{"compound": "La2ScIn2", "space_group": "C2/m", "method": "r2SCAN meta-GGA", "mean Bader basin volume (La) [Å³]": 29.1, "mean Bader basin volume (Sc) [Å³]": 15.9, "mean Bader basin volume (In) [Å³]": 41.2}
{"compound": "Br9CaCr2Cs3", "space_group": "P-3m1, trigonal", "method": "r2SCAN+U+rVV10", "volume [Å³/atom]": 31.7}
{"compound": "Mg4Ag3Zn2", "space_group": "C2/m", "method": "r2SCAN meta-GGA", "interband ε2 (0.5 eV)": 82, "interband ε2 (0.75 eV)": 32, "interband ε2 (1 eV)": 20, "interband ε2 (1.25 eV)": 19, "interband ε2 (1.5 eV)": 28, "interband ε2 (2 eV)": 20}
{"compound": "B6Ba8CaN12", "space_group": "Pm-3m, cubic", "method": "r2SCAN meta-GGA", "bulk over shear modulus": 2.35, "longitudinal sound speed [km/s]": 4.84, "transverse sound speed [km/s]": 2.52, "mean sound speed [km/s]": 2.82, "Debye temperature [K]": 319, "minimum lattice thermal conductivity [W/(m K)]": 0.79}
{"compound": "As3AuLa2Ni4", "space_group": "P-4m2, tetragonal", "method": "r2SCAN meta-GGA", "states at the Fermi level [per eV per atom]": 0.48}
{"compound": "K3O4P", "space_group": "Pnma, orthorhombic", "method": "r2SCAN meta-GGA", "distance to the next valence band [eV]": 0.00}
{"compound": "GeIn2Ti6", "space_group": "P-62m, hexagonal", "method": "r2SCAN meta-GGA", "states at the Fermi level per eV per atom of its element (Ti 3d)": 0.91, "states at the Fermi level per eV per atom of its element (In 5s)": 0.019, "states at the Fermi level per eV per atom of its element (In 5p)": 0.18, "states at the Fermi level per eV per atom of its element (Ge 4s)": 0.003, "states at the Fermi level per eV per atom of its element (Ge 4p)": 0.056}
{"compound": "Bi4Pd4Sr3", "space_group": "Immm, orthorhombic", "method": "r2SCAN+rVV10", "resistivity times mean free path along worst axis [×10⁻¹⁶ Ω m²]": 33.7}